Computed values

Compound; Symmetry; Theory; Bulk modulus [GPa]
tetragonal CrZrSbO6; P42nm, No. 102; r²SCAN+U; 213
La4Pd3Pt; Pmm2; r²SCAN; 75
triclinic C6H9Br2IN2; P-1, No. 2; r²SCAN+rVV10; 12
Sc6SeS5; C2/m; r²SCAN; 102
ScIn(PO4)2; I-4m2; r²SCAN; 167
monoclinic SrTiSiO5; C2/c, No. 15; r²SCAN; 140
C14H14O2S2; P-1; r²SCAN+rVV10; 12
trigonal Sc3HfC2Se2; P3m1, No. 156; r²SCAN; 134